Calculations on Pb adatom on free-standing DV-graphene with 4 rim C atoms exchanged for O with r2SCAN+rVV10 (remark: not checked against measurements; the highest hop lies on one face, not in the crossing) yield a ΔE‡ for passage through the sheet, relative to the landing site of 1.87 eV.
With DD-PBE0 on HSE06 geometries, we obtain for the F_O-Ca_Al associate in α-Al2O3 (R-3c, No. 167) (charge +2, spin 1, about C1 symmetry, nucleus: Al with 6 O at 1.80 to 2.15 Å, 2.15 Å from the atom with the most spin) (remark: the isotropic part lacks core polarization) a ²⁷Al Fermi contact coupling A_iso of -13.7 MHz and a ²⁷Al anisotropic hyperfine constant b (A∥ = a + 2b) of 0.33 MHz.
Calculations on a Re_Zn center in ZnO (charge +3, spin 1, about C3v symmetry, nucleus: O with 4 Zn at 1.90 to 2.00 Å, 4.36 Å from the atom with the most spin, mean of 6 alike) with HSE yield a smallest-magnitude principal value of the ¹⁷O hyperfine tensor of -0.69 MHz, a ¹⁷O A-tensor eigenvalue of intermediate magnitude of -0.74 MHz, a principal component of A(¹⁷O) with the largest absolute value of -1.78 MHz and a core spin-polarisation contribution to A_iso(¹⁷O) of 0.19 MHz.
With harmonic transition-state theory on RPBE//rev-vdW-DF2, we obtain for the forward step Ti(N(CH3)2)2(NH3)Cl2* → Ti(N(CH3)2)2(NH3)Cl* + Cl* over N/Ti-terminated TiN(100) (remark: a lower minimum than the products' lies just after the saddle) a log10 of the reverse rate coefficient in s⁻¹ per surface site at 300 °C, for unit coverages of the reacting species of 9.3.
With ωB97M-V/SMD//B3LYP-D4, we obtain for the aqueous cleavage of the Ge-Ge bond of Ge(OH)2F-GeH3 (a cluster model of germanium) by HF (3 further explicit waters, etchant at 1 mol/L, associative path) (remark: this method missed its lab check; in ωB97M-V/SMD it lies below a neighboring minimum, so is no barrier from that side) a Gibbs free energy of TS3 (2 H transfers) relative to the separated reactants at 25 °C of 167.6 kJ/mol.
With RPBE//rev-vdW-DF2, we obtain for CH3OH* → CH3O* + H* on the Al-terminated D0₂₃ ZrAl3(110) surface a forward activation barrier from the adsorbed reactant of 0.48 eV and a TS energy vs. gas-phase reactant of 0.14 eV.
Calculations on Si-site C at the coincidence heterointerface of CoSi2(111) and cubic (3C) SiC(111) with both surfaces terminated by Si (substituting for Si 0.8 Å from the interface plane, one solute atom per 1.10 nm², matched at 9:13 surface cells, rotated by 13.9°, SiC strained by 1.5% and 1.5%) with r²SCAN (remark: not checked against measurements; an idealized interface, with no sites tried inside the SiC) yield an energy change on moving the solute from a substitutional site in bulk CoSi2 to the segregation site of -1.72 eV.
With rev-vdW-DF2, we obtain for the band of the N-H stretch of NH bonded to Hf and N (one mode per cell) at the reacting site after the step N-HfCl3* + N2H4 → N-HfCl2(NHNH2)* + HCl (earlier: HfCl4 binds at N-H and loses Cl as HCl) on (0001) surface of β-Si3N4 bearing 6.0 NH2 and 6.0 NH per square nanometer (slab model with a cell area of 1.5 nm²) (remark: the product may have lower forms) an average interatomic distance in the bonds that stretch of 1.025 Å.
Calculations on the band of the umbrella of CH3 bonded to N (2 modes per cell) at the reacting site before the step O-H* + (O)2Hf(NEtMe)2* → (O)3Hf(NEtMe)* + HNEtMe (earlier: Hf(NEtMe)4 binds at O-H and loses NEtMe as HNEtMe, then the grafted group loses NEtMe as HNEtMe to another O-H) on a-SiO2 (4.1 OH/nm²) (slab model with a cell area of 1.5 nm²) with r2SCAN+rVV10 (remark: such values missed their lab check in r2SCAN+rVV10; one small patch, and a learned potential made the glass) yield a lowest harmonic frequency in the band of 1437 cm-1 and a position of the band's highest-lying mode in the harmonic approximation of 1442 cm-1.
With PBEsol on rescaled r2SCAN geometries, we obtain for a P_i center in MoSi2 (I4/mmm, No. 139) (P2 partial pressure of 1 bar, provided no compound precipitates) (remark: not checked against measurements) a log10 of the equilibrium concentration of dissolved P in atoms per host atom at 100 °C of -62.9, a log10 of the equilibrium concentration of dissolved P in atoms per host atom at 400 °C of -37.0 and a log10 of the equilibrium concentration of dissolved P in atoms per host atom at 800 °C of -24.8.
With r2SCAN+rVV10, we obtain for the etch step (*Si)(*SiF)SiF2 + Br(g) → (*Si)SiBrF2 + *SiF• (Br• breaking the Si-Si chain bond; once the site has reacted with 1 F2) on mono-F-terminated Si(110), one F per top-layer Si (in-plane supercell area: 1.25 nm2) (remark: not checked against measurements; without the halogen atom's spin-orbit coupling) a reaction energy relative to the separated reactants of -1.23 eV.
With TASK on r2SCAN geometries, we obtain for InGaZnO4:La (R3m) at a doping concentration of 7.7×10²⁰ cm⁻³ (6.25% of In replaced) (Ga and Zn on separate crystal planes, periodically arranged neutral dopants, cell fixed to the undoped r2SCAN one, spin-orbit interaction omitted) (remark: not checked against measurements) a ΔE_V on doping (host-core aligned) of 0.011 eV, a band-unfolding weight of the VBM state of 98 %, a percentage contribution of lanthanum to the valence band maximum (VBM) of 0.1 %, a shift of the conduction band minimum on doping, referenced to the host atomic cores of 0.090 eV, a band-unfolding weight of the CBM state of 96 % and a percentage contribution of lanthanum to the conduction band minimum (CBM) of 0.2 %.
Calculations on an intermediate of the gas-phase protolysis Pt(MeCp)(CH3)2Cl + HCl → Pt(MeCp)(CH3)Cl2 + CH4 (singlet, whose only reacting bonds are the old Pt-C and the new H-C) with ωB97X-D3(BJ) yield a H–C distance (bond formed in the reaction) of 1.15 Å and a Mayer bond order of the H–C bond formed in the reaction of 0.70.
Calculations on an N atom (in C6H18N3Si; bonded to 2 C and Si, and to Pt of the surface; one of 2 alike) of reacted SiH(NMe2)3 (split into C6H18N3Si (on Pt) and H (on Pt)) on bare Pt(111) (coverage 0.94 per nm²) with r2SCAN+rVV10 (remark: other products may be lower) yield a bond length d(N-C) of 1.48 Å, a bond length d(N-Si) of 1.83 Å, a length of the N-Pt bond to the substrate of 2.18 Å and a perpendicular height above the outermost heavy atom of the adsorbate-free substrate of 2.3 Å.
Calculations on the Mn_Ga-As_N associate in GaN (charge -1, spin 5/2, about C3v symmetry, nucleus: Ga with 4 N at 1.90 to 1.99 Å, 2.84 Å from the atom with the most spin, mean of 3 alike) with r2SCAN on HSE06 geometries yield a ⁶⁹Ga quadrupolar coupling constant C_Q of 8.97 MHz and an atomic spin population (Voronoi partitioning) of 0.008 electrons.
With HSE06-D3(BJ)//r2SCAN+rVV10, we obtain for the etch step (*Ge)(*Si)GeF2 + HF(g) → (*Ge)GeF3 + *SiH (HF breaking the Ge-Si back bond; once the site has reacted with 1 F2) on fluorine-passivated Si0.5Ge0.5(100)-2×1 surface with a single F bonded to every dimer atom (reacting Ge with initial Ge–F 1.72, 1.78 Å, Ge–Si 2.40 Å and Ge–Ge 2.43 Å, 2.40 Å bond cleaved, 1.22 nm² supercell) (remark: r2SCAN+rVV10 missed its lab check on barriers; one random arrangement of the alloy) an activation energy from the adsorbed state of 2.08 eV, an E_TS (relative to separated reactants) of 1.66 eV and a backward activation energy E_a,b of 1.70 eV.
Calculations on N2O* → N2* + O* on Ru(0001) already carrying 2.0 × 10¹⁴ CH2CHCHCH2/cm² (periodic surface cell of 1.02 square nanometres) with optB88-vdW//rev-vdW-DF2 (remark: the same calculation in rev-vdW-DF2 missed its lab check on clean surfaces' barriers; the clean surface's value is doubtful) yield a ΔΔE_TS (covered − clean, each vs. gas phase) of -0.20 eV.
With harmonic transition-state theory on RPBE//rev-vdW-DF2, we obtain for the elementary step SiI3* → SiI2* + I* on the Si-terminated (210) surface of HfSi (cell with b < c < a) (remark: an adsorbate has partly split; further bonds break past the saddle) a log10 of the forward rate coefficient in s⁻¹ at 200 °C of 12.2, a log10 of the forward rate coefficient in s⁻¹ at 300 °C of 12.2 and a log10 of the forward rate coefficient in s⁻¹ at 400 °C of 12.2.
With G0W0@ωB97X-D3(BJ)//ωB97X-D3(BJ), we obtain for gaseous C2F5I (name: pentafluoroiodoethane) (remark: not checked against measurements) an ionisation energy of occupied level 10, counted from the highest, degenerate levels grouped of 21.1 eV, an ionisation energy of occupied level 11, counted from the highest, degenerate levels grouped of 21.3 eV, an ionisation energy of occupied level 12, counted from the highest, degenerate levels grouped of 22.7 eV, an ionisation energy of occupied level 13, counted from the highest, degenerate levels grouped of 23.6 eV, an ionisation energy of occupied level 14, counted from the highest, degenerate levels grouped of 26.0 eV and an ionisation energy of occupied level 15, counted from the highest, degenerate levels grouped of 38.9 eV.
Calculations on the N_i-Ga_Al associate in AlN (charge +1, spin 1, about Cs symmetry, nucleus: Al with 4 N at 1.86 to 1.90 Å, 5.28 Å from the atom with the most spin, mean of 2 alike) with HSE yield a quadrupole coupling constant C_Q(²⁷Al) of -2.67 MHz, a quadrupolar asymmetry parameter η_Q of 0.88, an atomic spin population (Voronoi partitioning) of 0.004 electrons, a spin-up minus spin-down s occupation in the atom's PAW sphere of 0.001 electrons and a p-orbital spin population in the atom's PAW sphere of 0.002 electrons.
With HSE06 on r2SCAN geometries, we obtain for an O atom (bonded to 2 Ga and 2 Zn; 3.21 Å from the defect) at an O vacancy (charge 0; the missing O was bonded to 3 In and 1 Zn; nearest metals In at 1.9 Å, Zn at 1.9 Å, In at 2.1 Å, In at 3.2 Å and Zn at 3.5 Å) in amorphous indium gallium zinc oxide with an atomic ratio of In:Ga:Zn = 3:2:1 (remark: such values missed their lab check; a learned potential made the glass; it may ionize in a larger cell) a C_Q(¹⁷O) of 3.15 MHz.
With LAK with a full core hole on r2SCAN geometries, we obtain for an O atom (of a hydroxyl; neighbours In at 2.26 Å (which has 5 O), In at 2.26 Å (6 O), In at 2.30 Å (5 O); H at 1.020 Å; 1.02 Å from the defect) at interstitial H (charge +1; as a hydroxyl; nearest metals In at 2.6 Å, In at 2.6 Å, In at 2.6 Å, In at 2.8 Å and Zn at 2.8 Å) in amorphous indium-zinc oxide (5:1 In:Zn) (smeared by 1 eV, energy axis anchored to the peak position measured for ZnO) (remark: such values missed their lab check; a learned potential made the glass; includes a lasting rearrangement of the glass) an O K-edge onset energy (σ = 0.25 Mb) of 532.93 eV, an intensity-weighted mean energy of the O K-edge absorption (528–548 eV) of 539.27 eV, an E_peak (O K-edge XAS, peak 1 of 3) of 534.3 eV, an E_peak (O K-edge XAS, 2nd of 3 peaks) of 539.1 eV and an oxygen K-edge NEXAFS peak position (3rd peak out of 3) of 545.9 eV.
Calculations on an ordered monolayer of the carboxylic acid C5H10O2 (R-COOH → RCOO* + ½ H2, R = butyl) on clean Al(111) (3.63 × 10¹⁴ molecules/cm², 1 per cell) with BEEF-vdW on rev-vdW-DF2 geometries (remark: this kind of calculation missed its lab check; such changes were mostly too negative; a thicker slab binds a little more weakly) yield a ΔΦ of -1.20 eV.
With rev-vdW-DF2, we obtain for the dissociation of adsorbed WOCl4 into adsorbed WCl4 and O on W-covered, Si-terminated tetragonal WSi2(112) (18.5 W nm⁻²) (periodic surface cell of 1.24 square nanometres) (remark: this method missed its lab check on clean surfaces' barriers; the barrier may be far too high, as the path may not begin at the reactant's lowest pose; the saddle has no imaginary mode on a rigid slab; the layer is metastable; the clean surface was searched harder than the layer; the clean surface's value is doubtful; further bonds break past the saddle) a ΔΔE_TS (covered − clean, each vs. gas phase) of -5.27 eV.